Calculated properties

With HSE06@PBE, we obtain for the (010) facet of orthorhombic AsCd (space group Pbca, orthorhombic) (11.7-Å-thick slab) an electron affinity of 3.94 eV.
Calculations on rhombohedral SSeW (space group R3m, rhombohedral) with PET-OMat-S+D3(BJ) (machine-learned potential) yield a V/N of 18.7 Å3/atom.
Calculations on a neutral titanium-site vacancy (VTi) in tetragonal Al$_{12}$MoTi$_{2}$W (space group I4/mmm, tetragonal) (32 atoms per supercell, pure elements as reference) with MACE-MPA-0 (machine-learned potential) yield an energy of formation of 2.69 eV.
Calculations on nitrogen-site oxygen (ON) in WC-type tungsten mononitride (doped with 5.56% oxygen and biaxially strained by +0.8% in the (0001) plane) with DFT (LDA) yield a DOS within ~0.4 eV of E$_{F}$ of 0.440 states/eV per atom.
Calculations on tetragonal CaLu$_{2}$S$_{4}$ (space group I4$_{1}$/amd, tetragonal) with HSE06@PBE yield a calculated largest gap near E$_{F}$ of 3.716 eV and a calculated ε(lowest unoccupied) − ε(highest occupied) of 3.716 eV.
With DFT-PBE, we obtain for the (010) facet of orthorhombic BCoFe (space group Ima2, orthorhombic) (10.1-Å-thick slab) a calculated E$_{gap}$ of 0.00 eV.
With PET-OMat-S (machine-learned potential), we obtain for monoclinic GeS$_{8}$SiSn$_{2}$ (space group C2, monoclinic) an E$_{f}$ of -0.37 eV atom⁻¹.
Calculations on a neutral sulfur-site vacancy (VS) in orthorhombic AgNa$_{3}$S$_{2}$ (space group Ibam, orthorhombic) (24-atom simulation cell) with DFT-HSE06 yield a calculated largest gap near E$_{F}$ of 1.829 eV and a calculated ε(lowest unoccupied) − ε(highest occupied) of 1.829 eV.
Calculations on P substituting for Si (next to 1 C) in CSi3 (space group R3m) (1 in 21) with DFT-PBE yield a substitutional energy of -0.18 eV.
Calculations on chromium-site tin (SnCr) (site 1 of 2) in rhombohedral Cr$_{2}$N$_{5}$Ti$_{2}$Zr (space group R3m, rhombohedral) (1/8 substitution) with DFT-PBEsol yield a DOS within ~0.4 eV of E$_{F}$ of 0.369 states/eV per atom, a spin polarization near the Fermi level of 1.71 %, a net μ$_{spin}$ per cell of 15.9 μ_B and a largest atomic spin magnetic moment of 2.211 μ_B.
With DFT-PBEsol, we obtain for rhombohedral MgSiN$_{2}$ (magnesium silicon nitride) (space group R-3m, rhombohedral) a V/N of 8.4 Å3/atom.
Experiment gives the (110) surface of ZnTe (F-43m) a surface energy of 0.56 J/m² ((110) face, fracture energy, fracture experiments). With RPBE, we obtain for the (110) facet of ZnTe (zinc telluride) (8.6-Å-thick slab) (remark: doubtful: it includes the strain energy of another functional's geometry) a surface energy γ of 0.19 J/m^2.
With DFT (LDA), we obtain for a sheet of MnPSe3 (space group C2/m) (2 layers) a net magnetization of 0.90 Bohr magnetons per atom.
In the lab, CuSbS2 (Pnma) shows an optical gap of 1.5 eV (surface oxidised to antimony oxide, optical measurements). Calculations on the (100) facet of chalcostibite copper antimony disulfide (space group Pnma, orthorhombic) (6.0-Å-thick slab) with DFT-HSE06 (remark: doubtful: the step to a band edge, which was taken from another method's bands, may not hold here) yield a calculated E$_{gap}$ of 0.83 eV.
Calculations on a neutral sulfur-site vacancy (VS) (site 1 of 2) in tetragonal SSeSr$_{2}$ (space group P4/nmm, tetragonal) (32 atoms per supercell, pure elements as reference) with MACE-MPA-0 (machine-learned potential) yield an energy of formation of 4.90 eV.
With rev-vdW-DF2, we obtain for tetragonal ThSb$_{2}$ (thorium diantimonide) (space group P4/nmm, tetragonal) (remark: doubtful: it includes the strain energy of another functional's geometry) an E$_{f}$ of -0.80 eV atom⁻¹.
With DFT-PBE, we obtain for the (001) surface of CdSnO3 (space group C2/m) (7.0 Å film) an electron affinity of 6.26 eV.
With PBE+D3(BJ), we obtain for a two-dimensional (2D) nanosheet of rhombohedral Ga$_{2}$SeTe (space group R3m, rhombohedral) (2 monolayers) a ⟨d$_{NN}$⟩ of 2.518 Å, a thickness between the outermost atoms of 13.06 Å and a mean interlayer spacing ⟨d⟩ of 8.149 Å.
With r2SCAN+D3(BJ), we obtain for a two-dimensional (2D) nanosheet of rhombohedral Ga$_{2}$SSe (space group R3m, rhombohedral) (2 monolayers) (remark: doubtful) an electron affinity of 3.68 eV.
Calculations on Ca2GaTaO6 (space group I4/m) with DFT-PBEsol yield a maximum zone-centre phonon frequency ω$_{max}$ of the modelled cell of 848.2 cm-1.
Calculations on the (010) facet of monoclinic Al$_{2}$GaInN$_{4}$ (space group Cm, monoclinic) (6.4-Å-thick slab) with DFT-PBEsol yield a surface energy γ of 1.79 J/m^2.
Calculations on epsilon-molybdenum trioxide with GLLB-SC (remark: doubtful) yield an average electron effective mass of 1.05 m_e.
Calculations on Sc2Ge2S5 (space group P-3m1) with rev-vdW-DF2 yield an average electron effective mass of 0.38 m_e.
With DFT-PBEsol, we obtain for a two-dimensional (2D) nanosheet of Br$_{6}$Cd$_{2}$Pb an electron affinity of 3.54 eV.
With DFT-PBEsol, we obtain for the (001) facet of rock-salt yttrium antimonide (18.4-Å-thick slab) a surface energy γ of 0.63 J/m^2.
With DFT-PBEsol, we obtain for a neutral nitrogen interstitial (N$_{\mathrm{i}}$) in rhombohedral C$_{2}$HfTi (space group R-3m, rhombohedral) (28 atoms per supercell, pure elements as reference) (remark: doubtful: it includes the strain energy of another functional's geometry) an energy of formation of 2.36 eV.
Calculations on the (10-10) surface of CoAg (space group R-3m) (5.4 Å film) with BLYP (remark: doubtful: it includes the strain energy of another functional's geometry) yield a surface energy γ of 0.70 J/m^2.
In the lab, GaP (F-43m) shows an electron affinity of 3.7 eV. Calculations on the (11-20) facet of 2H-gallium phosphide (3.8-Å-thick slab) with HSE06@PBE yield an electron affinity of 3.55 eV.
Calculations on Pd3P2S8 (space group P-3m1) with DFT-r2SCAN yield a hole conductivity effective mass (directional harmonic mean) of 1.233 m_e.
Calculations on monoclinic Ga$_{4}$N$_{3}$P (space group Cm, monoclinic) with DFT-r2SCAN yield a mean nearest-neighbour (NN) distance of phosphorus for a coordination number of 4 of 2.136 Å and a mean nearest-neighbour (NN) distance of nitrogen for a coordination number of 4 of 1.936 Å.
Calculations on the (001) surface of Hg2P3Cl (space group C2/c) (11.2 Å film) with PBE0@PBE yield a VBM depth below vacuum of 5.73 eV.
When MnO2 (P42/mnm) is measured, a = 4.39, c = 2.87 Å (pyrolusite (β, rutile type)). Calculations on beta-manganese dioxide with DFT-PBEsol yield an a-axis lattice constant of 4.377 Å and a unit cell dimension c of 2.832 Å.